Computed values

- Zr<sub>5</sub>MoN<sub>6</sub> (C2/m): r2SCAN net magnetic moment 0.0 μB per atom
- K2Cu2ThTe4 (C2/m): r2SCAN net magnetic moment 0.0 μB per atom
- La2TiN3 (Immm): r2SCAN net magnetic moment 0.0 μB per atom
- Fe<sub>3</sub>Ga<sub>2</sub>Ge<sub>4</sub> (Cmcm): r2SCAN net magnetic moment 0.0 μB per atom